Simulation summary

crystal, symmetry, functional, result
Al₄Pt₂TiW, #25, PET-MAD-S 1.6 (machine-learned potential), average volume per atom 15 Å3/atom
Ir3Si2, P-3m1, HSE06, calculated bandgap energy 0.0 eV